First-principles data

| Compound | System | Method | Remark | Result |
|---|---|---|---|---|
| (100) silicon with a 2×1 dimer reconstruction and every dimer atom singly H-terminated | etch step (*Si)2(*SiH)SiF + HF(g) + H2O(g) → (*Si)2SiF2 + *SiH2 + H2O(g) (HF breaking the Si-Si dimer bond, with H2O as the proton's relay; biaxially strained by +2%), 1.23 nm² surface cell | rev-vdW-DF2//r2SCAN+rVV10 | not checked against measurements | pre-reaction coadsorption energy of the two molecules (negative values indicate binding) -0.77 eV; overall reaction energy (isolated reactants to isolated products) -1.48 eV; ΔE_rxn from isolated reactants to adsorbed products (before desorption) -1.69 eV; desorption energy of the gas-phase product 0.21 eV |
| α-cristobalite SiO2(101) surface with 4.9 single silanols/nm² | etch step (*O)2(*S)SiF + HF(g) + H2O(g) → (*O)2SiF2 + *SH + H2O(g) (HF breaking the Si-S back bond, with H2O as the proton's relay; S in place of one of the site's O neighbours), 1.63 nm² surface cell | rev-vdW-DF2//r2SCAN+rVV10 | not checked against measurements | pre-reaction coadsorption energy of the two molecules (negative values indicate binding) -1.25 eV; overall reaction energy (isolated reactants to isolated products) 0.10 eV; rxn energy (sep. reactants → sep. products, best site found) 0.02 eV; ΔE_rxn from isolated reactants to adsorbed products (before desorption) -0.33 eV; desorption energy of the gas-phase product 0.43 eV |